Simulation summary

Compound & Case & Functional & Remark & Highest occupied electronic level measured from that of the polar Pca2_1 film, with energies lined up at the anions [eV] & Conduction band edge relative to that of the polar Pca21 film, with levels aligned at the anions [eV] \\
\hline
monoclinic P21/c ZrO$_{2}$ doped with 6.25% Ge on the cation sites & coherent with the (001) plane of the polar phase at -3% biaxial strain, in its own most stable orientation, one SQS supercell (Zr$_{30}$Ge$_{2}$O$_{64}$) & HSE06 on r2SCAN+rVV10 geometries & not checked against measurements & 0.04 & -0.30 \\
tetragonal (P42/nmc) ZrO$_{2}$:Sr with Sr at a cation-site fraction of 3.12% and compensating V_O at an O-site fraction of 1.56% & coherent with the (001) plane of the polar phase at +1% biaxial strain, in its own most stable orientation, one SQS supercell (Zr$_{31}$SrO$_{63}$) & HSE06 on r2SCAN+rVV10 geometries & not checked against measurements; the tetragonal cell is distorted, and is tetragonal only on average & -0.10 & 0.46 \\
monoclinic (P21/c) HfO2 & clamped to the polar phase's (001) plane at 0% biaxial strain, in its own lowest orientation & HSE06 on r2SCAN+rVV10 geometries & not checked against measurements & -0.04 & -0.39 \\
Pca2₁ ZrO$_{2}$ with 6.25% Si on the cation sites & coherent with the (111) plane of the polar phase at -1% biaxial strain, in its own most stable orientation, one SQS supercell (Zr$_{30}$Si$_{2}$O$_{64}$) & HSE06 on r2SCAN+rVV10 geometries & not checked against measurements & 0.00 & 0.01 \\
Ti-doped tetragonal ZrO$_{2}$ (P42/nmc) with 6.25% of the cation sites substituted & coherent with the (001) plane of the polar phase at 0% biaxial strain, in its own most stable orientation, one SQS supercell (Zr$_{30}$Ti$_{2}$O$_{64}$) & HSE06 on r2SCAN+rVV10 geometries & not checked against measurements & -0.16 & 0.33 \\
Ba-substituted m-phase HfO$_{2}$ (P21/c) with a Ba cation fraction of 3.12% and a compensating O-vacancy fraction of 1.56% & coherent with the (001) plane of the polar phase at -3% biaxial strain, in its own most stable orientation, one SQS supercell (Hf$_{31}$BaO$_{63}$) & HSE06 on r2SCAN+rVV10 geometries & not checked against measurements & -0.11 & -0.14 \\
antipolar orthorhombic Pbca Hf$_{0.5}$Zr$_{0.5}$O$_{2}$ with a gallium cation fraction of 6.25% and a compensating oxygen-vacancy concentration of 1.56% of O sites & coherent with the (001) plane of the polar phase at -1% biaxial strain, in its own most stable orientation, one SQS supercell (Hf$_{15}$Zr$_{15}$Ga$_{2}$O$_{63}$) & HSE06 on r2SCAN+rVV10 geometries & not checked against measurements & -0.03 & 0.05 \\
tetragonal (P42/nmc) ZrO$_{2}$:Ba with Ba at a cation-site fraction of 3.12% and compensating V_O at an O-site fraction of 1.56% & coherent with the (001) plane of the polar phase at -2% biaxial strain, in its own most stable orientation, one SQS supercell (Zr$_{31}$BaO$_{63}$) & HSE06 on r2SCAN+rVV10 geometries & not checked against measurements & -0.05 & 0.11 \\
monoclinic P21/c Hf$_{0.5}$Zr$_{0.5}$O$_{2}$ doped with 6.25% Si on the cation sites & coherent with the (111) plane of the polar phase at -2% biaxial strain, in its own most stable orientation, one SQS supercell (Hf$_{15}$Zr$_{15}$Si$_{2}$O$_{64}$) & HSE06 on r2SCAN+rVV10 geometries & not checked against measurements; the monoclinic phase is strongly distorted & -0.05 & -0.03 \\
Ti-doped tetragonal HfO$_{2}$ (P42/nmc) with 6.25% of the cation sites substituted & coherent with the (001) plane of the polar phase at -2% biaxial strain, in its own most stable orientation, one SQS supercell (Hf$_{30}$Ti$_{2}$O$_{64}$) & HSE06 on r2SCAN+rVV10 geometries & not checked against measurements; the tetragonal cell is distorted, and is tetragonal only on average & -0.18 & 0.31 \\
tetragonal (P42/nmc) HfO$_{2}$:Ca with Ca at a cation-site fraction of 3.12% and compensating V_O at an O-site fraction of 1.56% & coherent with the (111) plane of the polar phase at +1% biaxial strain, in its own most stable orientation, one SQS supercell (Hf$_{31}$CaO$_{63}$) & HSE06 on r2SCAN+rVV10 geometries & not checked against measurements; the tetragonal cell is distorted, and is tetragonal only on average & -0.10 & 0.67 \\
tetragonal (P42/nmc) HfO2 with Al on 6.25% of the cation sites and compensating vacancies on 1.56% of the O sites & clamped to the polar phase's (111) plane at -2% biaxial strain, in its own lowest orientation, one quasi-random Hf30Al2O63 cell & HSE06 on r2SCAN+rVV10 geometries & not checked against measurements; the polar phase is strongly distorted; the tetragonal cell is distorted, and is tetragonal only on average & -0.06 & 0.19 \\
Gd-substituted m-phase ZrO$_{2}$ (P21/c) with a Gd cation fraction of 6.25% and a compensating O-vacancy fraction of 1.56% & coherent with the (001) plane of the polar phase at -2% biaxial strain, in its own most stable orientation, one SQS supercell (Zr$_{30}$Gd$_{2}$O$_{63}$) & HSE06 on r2SCAN+rVV10 geometries & not checked against measurements; 4f levels left out & -0.13 & -0.02 \\
Ti-doped antipolar orthorhombic Pbca Hf$_{0.5}$Zr$_{0.5}$O$_{2}$ with 6.25% of the cation sites occupied by Ti & coherent with the (111) plane of the polar phase at -2% biaxial strain, in its own most stable orientation, one SQS supercell (Hf$_{15}$Zr$_{15}$Ti$_{2}$O$_{64}$) & HSE06 on r2SCAN+rVV10 geometries & not checked against measurements & -0.12 & -0.10 \\
antipolar orthorhombic (Pbca) ZrO2 with Al on 6.25% of the cation sites and compensating vacancies on 1.56% of the O sites & clamped to the polar phase's (111) plane at -1% biaxial strain, in its own lowest orientation, one quasi-random Zr30Al2O63 cell & HSE06 on r2SCAN+rVV10 geometries & not checked against measurements; the polar phase is strongly distorted & -0.04 & 0.08 \\
Hf$_{0.5}$Zr$_{0.5}$O$_{2}$ (polar orthorhombic Pca2₁) doped with Gd on 6.25% of the cation sublattice and charge-balanced by vacancies on 1.56% of O sites & coherent with the (001) plane of the polar phase at +1% biaxial strain, in its own most stable orientation, one SQS supercell (Hf$_{15}$Zr$_{15}$Gd$_{2}$O$_{63}$) & HSE06 on r2SCAN+rVV10 geometries & not checked against measurements; 4f levels left out & -0.01 & 0.02 \\
Mg-substituted m-phase ZrO$_{2}$ (P21/c) with a Mg cation fraction of 3.12% and a compensating O-vacancy fraction of 1.56% & coherent with the (001) plane of the polar phase at 0% biaxial strain, in its own most stable orientation, one SQS supercell (Zr$_{31}$MgO$_{63}$) & HSE06 on r2SCAN+rVV10 geometries & not checked against measurements & -0.09 & -0.07 \\
tetragonal (P42/nmc) Hf0.5Zr0.5O2 with Ge on 6.25% of the cation sites & clamped to the polar phase's (001) plane at -2% biaxial strain, in its own lowest orientation, one quasi-random Hf15Zr15Ge2O64 cell & HSE06 on r2SCAN+rVV10 geometries & not checked against measurements & -0.11 & 0.31 \\
Hf$_{0.5}$Zr$_{0.5}$O$_{2}$ (polar orthorhombic Pca2₁) doped with La on 6.25% of the cation sublattice and charge-balanced by vacancies on 1.56% of O sites & coherent with the (111) plane of the polar phase at +2% biaxial strain, in its own most stable orientation, one SQS supercell (Hf$_{15}$Zr$_{15}$La$_{2}$O$_{63}$) & HSE06 on r2SCAN+rVV10 geometries & not checked against measurements & 0.00 & 0.00 \\
Ce-doped Pbcn HfO$_{2}$ (6.25 cat.% Ce) & coherent with the (111) plane of the polar phase at +3% biaxial strain, in its own most stable orientation, one SQS supercell (Hf$_{30}$Ce$_{2}$O$_{64}$) & HSE06 on r2SCAN+rVV10 geometries & not checked against measurements & -0.26 & 0.01 \\
polar orthorhombic (Pca21) Hf0.5Zr0.5O2 with Sc on 6.25% of the cation sites and compensating vacancies on 1.56% of the O sites & clamped to the polar phase's (001) plane at -1% biaxial strain, in its own lowest orientation, one quasi-random Hf15Zr15Sc2O63 cell & HSE06 on r2SCAN+rVV10 geometries & not checked against measurements & 0.00 & 0.00 \\
monoclinic P21/c Hf$_{0.5}$Zr$_{0.5}$O$_{2}$ doped with 6.25% Ce on the cation sites & coherent with the (001) plane of the polar phase at -2% biaxial strain, in its own most stable orientation, one SQS supercell (Hf$_{15}$Zr$_{15}$Ce$_{2}$O$_{64}$) & HSE06 on r2SCAN+rVV10 geometries & not checked against measurements & -0.11 & 0.08 \\
polar orthorhombic (Pca21) HfO2 with Sr on 3.12% of the cation sites and compensating vacancies on 1.56% of the O sites & clamped to the polar phase's (111) plane at -1% biaxial strain, in its own lowest orientation, one quasi-random Hf31SrO63 cell & HSE06 on r2SCAN+rVV10 geometries & not checked against measurements & 0.00 & 0.00 \\
monoclinic (P21/c) ZrO2 & clamped to the polar phase's (111) plane at 0% biaxial strain, in its own lowest orientation & HSE06 on r2SCAN+rVV10 geometries & not checked against measurements; the monoclinic phase is strongly distorted & -0.24 & 0.15 \\